- tetragonal B2AsP [I-42d, tetragonal]: r²SCAN shifted to the HSE06 gap computed absorption onset relative to the band gap 1.98 eV, optical absorption edge at 10 μm⁻¹ (direct transitions only) 4.11 eV, linear absorption coefficient (direct transitions, 589 nm) 0.00 per μm, η_max of an ideal 0.5 μm thick solar cell (direct transitions only) 0.4 %
- monoclinic Rb3LiNp2Se6 [C2/m, monoclinic]: r²SCAN+rVV10 shifted to the HSE06 gap computed absorption onset relative to the band gap 0.04 eV, optical absorption edge at 10 μm⁻¹ (direct transitions only) 2.97 eV, linear absorption coefficient (direct transitions, 589 nm) 0.00 per μm, η_max of an ideal 0.5 μm thick solar cell (direct transitions only) 15.2 %
- Li3Mn2FeO6 [C2/m]: r²SCAN+U shifted to the HSE06 gap computed absorption onset relative to the band gap 0.40 eV, optical absorption edge at 10 μm⁻¹ (direct transitions only) 2.89 eV, linear absorption coefficient (direct transitions, 589 nm) 0.063 per μm, η_max of an ideal 0.5 μm thick solar cell (direct transitions only) 11.1 %
- orthorhombic KBi2CuS4 [Cmc2_1, orthorhombic]: r²SCAN shifted to the HSE06 gap computed absorption onset relative to the band gap 0.18 eV, optical absorption edge at 10 μm⁻¹ (direct transitions only) 2.53 eV, linear absorption coefficient (direct transitions, 589 nm) 2.3 per μm, η_max of an ideal 0.5 μm thick solar cell (direct transitions only) 25.0 %
- monoclinic SrPH [P2_1/m, monoclinic]: r²SCAN shifted to the HSE06 gap computed absorption onset relative to the band gap 0.92 eV, optical absorption edge at 10 μm⁻¹ (direct transitions only) 2.62 eV, linear absorption coefficient (direct transitions, 589 nm) 0.20 per μm, η_max of an ideal 0.5 μm thick solar cell (direct transitions only) 10.3 %
- tetragonal Fe2AlO4 [P4_122, tetragonal]: r²SCAN+U shifted to the HSE06 gap computed absorption onset relative to the band gap 1.79 eV, optical absorption edge at 10 μm⁻¹ (direct transitions only) 3.44 eV, linear absorption coefficient (direct transitions, 589 nm) 0.00 per μm, η_max of an ideal 0.5 μm thick solar cell (direct transitions only) 1.3 %
- triclinic K2AgClF6 [P-1, triclinic]: r²SCAN shifted to the HSE06 gap computed absorption onset relative to the band gap 0.23 eV, optical absorption edge at 10 μm⁻¹ (direct transitions only) 4.87 eV, linear absorption coefficient (direct transitions, 589 nm) 0.00 per μm, η_max of an ideal 0.5 μm thick solar cell (direct transitions only) 2.9 %
- monoclinic Fr2Cd2Te2S [C2/m, monoclinic]: r²SCAN+rVV10 shifted to the HSE06 gap computed absorption onset relative to the band gap 0.12 eV, optical absorption edge at 10 μm⁻¹ (direct transitions only) 2.96 eV, linear absorption coefficient (direct transitions, 589 nm) 0.00 per μm, η_max of an ideal 0.5 μm thick solar cell (direct transitions only) 13.8 %
- V(CO3)2 [C2/c]: r²SCAN+U shifted to the HSE06 gap computed absorption onset relative to the band gap 0.32 eV, optical absorption edge at 10 μm⁻¹ (direct transitions only) 3.98 eV, linear absorption coefficient (direct transitions, 589 nm) 0.00 per μm, η_max of an ideal 0.5 μm thick solar cell (direct transitions only) 6.9 %
- trigonal RbAgMoCl6 [P312, trigonal]: r²SCAN+U+rVV10 shifted to the HSE06 gap computed absorption onset relative to the band gap 0.17 eV, optical absorption edge at 10 μm⁻¹ (direct transitions only) 1.40 eV, linear absorption coefficient (direct transitions, 589 nm) 1.3 per μm, η_max of an ideal 0.5 μm thick solar cell (direct transitions only) 22.7 %
- triclinic C24H38Cu4I6N4O4 [P-1, triclinic]: r²SCAN+rVV10 shifted to the HSE06 gap computed absorption onset relative to the band gap 0.25 eV, optical absorption edge at 10 μm⁻¹ (direct transitions only) 4.54 eV, linear absorption coefficient (direct transitions, 589 nm) 0.00 per μm, η_max of an ideal 0.5 μm thick solar cell (direct transitions only) 6.1 %
- trigonal TlGaTeO6 [P-31c, trigonal]: r²SCAN shifted to the HSE06 gap computed absorption onset relative to the band gap 0.27 eV, optical absorption edge at 10 μm⁻¹ (direct transitions only) 4.11 eV, linear absorption coefficient (direct transitions, 589 nm) 0.00 per μm, η_max of an ideal 0.5 μm thick solar cell (direct transitions only) 12.4 %